{"formula": "AgHgAsTe3", "sg": "Cc, #9", "case": "compare: mixture", "xc": "LDA against the same mixture", "energy in LDA above the mixture of its competing phases [meV per atom]": 34}